Simulation summary

PBE+D3 run on InGa2SbAs2 [P3m1, trigonal], (11-20) surface plane, 8.6 Å slab finished: calculated band-gap energy = 0.89 eV
PET-OMAD-S (machine-learned potential) run on TaMoN2 [P3m1, trigonal] finished: E_f = -0.58 eV/atom
GGA-PBE run on ordered Hf0.5Ti0.5Si2 [Amm2, orthorhombic], (010) surface plane, 5.4 Å slab finished: mean distance to the closest neighbouring atom = 2.517 Å, film thickness (nucleus to nucleus) = 3.879 Å, min. internuclear distance = 2.367 Å
PBE+D3(BJ) run on silver indium selenide [P3m1, trigonal], (11-20) surface plane, 8.6 Å slab (remark: doubtful: it includes the strain energy of another functional's geometry) finished: surface energy γ = 0.30 J/m2